Computed values

Pr2TiAlO6 (R-3), -0.5% uniaxial strain along [0001] by SevenNet-l3i5 (machine-learned potential) -> cell volume per atom 11.6 Å^3/atom
MgCdZn₂O₄ (Pmm2) by DFT (LDA) (remark: doubtful) -> harmonic mean of the directional hole effective masses 0.567 mₑ
rutile SnO₂ by HSEsol -> computed E_gap 2.27 eV; vs lab value: band gap = 3.6 eV (bulk)
RbAgO (P4/nmm), on the lattice of RbKO by DFT-PBEsol -> average nearest-neighbour interatomic distance 2.204 Å, mean first-shell distance ⟨R⟩ for the Ag site 1.975 Å
HfTi3S8 (P-4m2) by GFN1-xTB (tight binding) -> C44 14.44 GPa, Voigt-Reuss-Hill Poisson ratio ν_VRH 0.357, polycrystalline P-wave velocity 5.335 km s⁻¹, aggregate shear-wave velocity VS 2.517 km s⁻¹, elastic Debye temperature θD 322.7 K
Hf₄PdCd (C2/m), -3% uniaxial strain along [010], other dimensions held by SevenNet-l3i5 (machine-learned potential) -> total energy per atom referenced to zero strain 8.851 meV per atom, uniaxial stress (+ tensile, − compressive) -4.668 GPa
Y₂Sc₂InN₅ (R3m) by SevenNet-l3i5 (machine-learned potential) -> lowest zone-center optical phonon frequency (negative if imaginary) 83.23 cm⁻¹
SnSi3O8 (Cmmm), on the lattice of SnGe3O8 by DFT-PBE -> computed E_gap 1.42 eV
MnZrO2Br2 (Pmm2) by vdW-DF-cx (remark: doubtful) -> harmonic mean of the directional hole effective masses 1.662 mₑ
Cu2InScO4 (P-3m1) by DFT-PBEsol -> C33 366.1 GPa, C44 18.52 GPa
WSiC₂ (P3m1) by MS2 -> electronic DOS in a window of about ±0.4 eV centered on the Fermi energy 0.322 states/eV per atom
InGaAl₂Sb₄ (P3m1) by DFT-PBEsol -> lowest zone-center optical phonon frequency (negative if imaginary) 23.19 cm⁻¹